Calculated properties

Crystal, Case, Method, Remark, Thermodynamic energy threshold E_thr at 0 K [eV]
dissociative electron attachment to gas-phase Pt(PF3)4 forming PF3⁻ and Pt(PF3)3, -, B2GP-PLYP-D3(BJ)//ωB97X-D3(BJ), not checked against measurements, 1.74
dissociative electron capture by gaseous HfOF2 to give HfF2⁻ and atomic oxygen, -, B2GP-PLYP-D3(BJ)//ωB97X-D3(BJ), not checked against measurements, 6.08
gas-phase dissociative electron attachment e⁻ + Et2S → CH3CHSCH2CH3 + H⁻, parent molecule: diethyl sulfide, PBE0-D3(BJ)//ωB97X-D3(BJ), not checked against measurements, 3.14
the gas-phase dissociative electron attachment e⁻ + SiMe3(NiPr2) → SiMe3 + NiPr2⁻, -, ωB97M-V//ωB97X-D3(BJ), not checked against measurements, 3.30
gas-phase dissociative ionization e⁻ + SiH3(OSiMe3) → SiH2(OSiMe3)⁺ + H + 2 e⁻, -, r2SCAN-D4//ωB97X-D3(BJ), not checked against measurements, 10.56
ion-pair production in the gas phase (e + WOF4(AsH3) → WOF3(AsH3)⁺ + F⁻ + e), -, ωB97M-V//ωB97X-D3(BJ), not checked against measurements, 9.34
electron ionization of gaseous NbO(NH2)2 with neutral loss of NbO(NH2) to leave NH2⁺ and 2 free electrons, -, ωB97M-V//ωB97X-D3(BJ), not checked against measurements, 15.64
the gas-phase dissociative ionization e⁻ + MoCl4(NH2) → MoCl3(NH2) + Cl⁺ + 2 e⁻, -, B2GP-PLYP-D3(BJ)//ωB97X-D3(BJ), not checked against measurements, 15.52
PH⁻ formation through loss of neutral OH in DEA to gaseous PH(OH), -, ωB97M-V//ωB97X-D3(BJ), not checked against measurements, 2.84
BH⁻ formation through loss of neutral CO in DEA to gaseous BH(CO), -, ωB97M-V//ωB97X-D3(BJ), not checked against measurements, 1.79
gas-phase dissociative ionization e⁻ + Ru(allyl)Cl(CO)3 → RuCl(CO)3 + allyl⁺ + 2 e⁻, -, PBE0-D3(BJ)//ωB97X-D3(BJ), not checked against measurements, 10.67
electron-impact cracking of Cr(CO)5 gas to Cr(CO)4⁺ + CO + 2e⁻, -, r2SCAN-D4//ωB97X-D3(BJ), a ground state's spin is unsure, 9.55
the gas-phase ion-pair formation e⁻ + SiH2Me2 → SiH2Me⁺ + CH3⁻ + e⁻, -, ωB97M-V//ωB97X-D3(BJ), not checked against measurements, 11.05
the gas-phase dissociative electron attachment e⁻ + Sn(OAc) → Sn + OAc⁻, -, CCSD(T)//ωB97X-D3(BJ), not checked against measurements; an atom's spin-orbit lowering may be too small, 0.84
the gas-phase dissociative ionization e⁻ + AlCl(SMe) → Al(SMe) + Cl⁺ + 2 e⁻, -, B2GP-PLYP-D3(BJ)//ωB97X-D3(BJ), not checked against measurements, 16.22
SiH + rearranged NSi2H6⁺ + 2e⁻ channel in the electron ionization of gas-phase SiH(NSi2H6), -, ωB97M-V//ωB97X-D3(BJ), not checked against measurements, 10.42